Simulation summary

Formula, Case, Theory, Remark, Isotropic part of the ¹H hyperfine tensor [MHz], Principal value of A(¹H) with the smallest magnitude [MHz], A_mid(¹H) (hyperfine principal value of intermediate magnitude) [MHz], Largest-magnitude eigenvalue of the ¹H hyperfine matrix [MHz]
low-density non-crystalline InGaZnO4 (mass density 4.75 g/cm³), "H atom (neighbours Zn at 1.63 Å (which has 2 O), In at 1.97 Å (5 O); nearest O at 2.86 and 2.88 Å) at an O vacancy holding one H (charge 0; as H on metal; the missing O was bonded to 2 In and 1 Zn; nearest metals Zn at 1.7 Å, In at 2.3 Å, In at 2.4 Å, Ga at 3.2 Å and Ga at 3.7 Å)", r2SCAN, not checked against measurements; a learned potential made the glass; this form is never the stable one in HSE06, 95, 91.0, 92.0, 104